Simulation summary

Zn₅Pb₅Se₈Te₂ (No. 1), Se-site S (site 8 of 8), 1/16 substitution | DFT (r2SCAN) | ΔE_sub 0.0 eV
Pt5Se8Te2 (P-3m1), S substituting for Se (site 3 of 4), 1 in 24 | r2SCAN+D3(BJ) | electronic DOS in a window of about ±0.4 eV centered on the Fermi energy 0.272 states/eV per atom
Ni₃CoFe₂ (No. 164), (101̄0) surface, 6.4 Å thick layer | hybrid DFT (HSE06) (remark: doubtful: it includes the strain energy of another functional's geometry) | surface energy γ 1.6 J/m2
NiCaSi₃ (No. 107), (100) surface, 6.1 Å thick layer | hybrid DFT (HSE06) | work function φ 4.1 eV
Mo₃Nb₃CN₅ (No. 156), C-site Si, 1/4 substitution | r2SCAN+D3(BJ)-ATM+SOC (remark: doubtful: it includes the strain energy of another functional's geometry) | ΔE_sub 4.1 eV
Ga₂PBi (No. 122), (110) surface, 6.2 Å thick layer | DFT-PBEsol | surface energy γ 0.6 J/m2
Al₃NiRu₂ (No. 123) | hybrid DFT (HSE06) (remark: doubtful: it includes the strain energy of another functional's geometry) | heat of formation -0.8 eV per atom
YbGa (Pm-3m), (110) surface, 10.0 Å film | DFT-PBEsol (remark: doubtful: two programs disagree under PBEsol) | electronic DOS in a window of about ±0.2 eV centered on the Fermi energy 0.625 states/eV per atom
Al₆ZnAg₃ (No. 164), neutral Ag antisite on the Zn site, 40-site supercell | DFT (r2SCAN) | electronic DOS in a window of about ±0.4 eV centered on the Fermi energy 0.301 states/eV per atom
orthorhombic InLaO₃ (No. 62), In-site Re, 1/8 substitution | r2SCAN+rVV10 | cell spin magnetic moment 2 Bohr magnetons
KNaLiRhH6 (F-43m) | DFT (r2SCAN) | bulk modulus B0 38 GPa
BeZnSiGeAs4 (I-4) | GAM | cell volume per atom 22 Å^3/atom